Computed values

r²SCAN predicts that Si: the Si(001) surface with 2 B, 1 Si and 3 H added, structure b8f558 has a total energy change from the initial state of -7.84 eV.